Calculated properties

According to r2SCAN+rVV10, the reaction Si-O + H2S → Si-SH + H-O of one molecule with one Si-O bond in vitreous HfSiO4 (one Si–O site (1.63 Å) chosen for a low transition state, Si attacked and bonded to 4 O, O leaving and bonded to 1 Si and 1 Hf at 121° to the bond, in the reactant state with the molecule beside it) (remark: a learned potential made the glass; other bonds change too) has a QTAIM charge of the attacked Si center of 3.24 e, a Bader charge on the leaving O atom of -1.44 e, a partial charge (Bader) on the molecule's S of -0.03 e and a partial charge (Bader) on the transferred H of 0.02 e.
At the rev-vdW-DF2 level, an ordered monolayer of the silanetriol C6H8O3Si (O-H* + R-Si(OH)3 → O-Si(OH)2R* + H2O, R = phenyl) on hydroxylated rutile SnO2(110), with 4.7 terminal OH and 4.7 bridging OH per nm² (3.11 molecules/nm², 2 per cell) (remark: this kind of calculation missed its lab check; sensitive to the slab's thickness; such changes were mostly too negative; the silanes aren't cross-linked; includes a rearrangement of the surface) shows a ΔWF upon coating (vacuum-level offset, band bending not included) of 0.32 eV.
At the r2SCAN+rVV10 level, non-polar orthorhombic (Pbcn) HfO2 with Y on 6.25% of the cation sites and compensating vacancies on 1.56% of the O sites (clamped to the polar phase's (111) plane at +3% biaxial strain, in its own lowest orientation, one quasi-random Hf30Y2O63 cell) (remark: not checked against measurements) shows a smallest pseudocubic lattice constant of 5.047 angstrom, a pseudocubic lattice parameter bpc, with apc ≤ bpc ≤ cpc of 5.212 angstrom and a largest pseudocubic lattice parameter of 5.538 angstrom.
According to DFT-PBEsol, the Σ3 (111)[1-10] symmetric tilt grain boundary in L12 Al3Sc (uniaxial strain along the GB normal at 0 K with no lateral strain, 40-site bicrystal supercell, shortest dimension 5.8 Å, 12 Å between GBs, E_cut = 450 eV, zero strain at the clean bicrystal length, positive in tension) (remark: not fully relaxed) has a stress along the loading direction at 21% strain of 9.3 GPa.
At the RPBE//rev-vdW-DF2 level, the reaction HI* → H* + I* on Ru(0001) precovered with 1.9 (EtCp) per nm² (surface cell area 1.59 nm²) (remark: not checked against measurements) shows a reaction energy with each species adsorbed separately of -1.96 eV.
According to harmonic transition-state theory on rev-vdW-DF2, the reaction Ti(N(CH3)2)3(Cp)* → Ti(N(CH3)2)3* + (Cp)* on Si-terminated C54-TiSi2(111) precovered with 8.8 Cl per nm² (surface cell area 1.82 nm²) (remark: this method missed its lab check on clean surfaces' barriers; the surface itself rearranges; counts from the reactant's rearranged layer; may include a further rebuilding of the surface; a lower path may have been missed; may be too fast, as any rise to the separated fragments isn't counted) has a log₁₀ of the reaction probability per gas-surface collision at 300 °C, without blocking by the layer of -13.9.
At the r2SCAN+rVV10//rev-vdW-DF2 level, the reaction Si2Cl6* → 2 SiCl3* on Si-terminated NbSi2(10-12) precovered with 3.3 N(CH3)2 per nm² (surface cell area 1.53 nm²) (remark: the same calculation in rev-vdW-DF2 missed its lab check on clean surfaces' barriers; the surface itself rearranges; the layer rearranges into a higher form than its reference, and a lower one may exist; the search may have missed a lower arrangement of the layer; a lower path, on which other bonds change too, may exist; only an estimate, as no saddle converged) shows an apparent activation barrier, referenced to the gas-phase reactant of 1.29 eV.
At the DFT (LDA) level, WSSe bilayer in the midpoint stacking of AbA BcB and AbA CaC, layers Se-W-S (lower) and S-W-Se (upper) counted from the bottom (under 4 GPa of vertical compressive stress, atomic planes lettered upward, capitals mark anions) (remark: not checked against measurements) shows a relative enthalpy ΔH with respect to AbA BcB stacking of 45.60 meV per unit cell and an interlayer separation measured between the facing planes of atoms of 2.706 angstrom.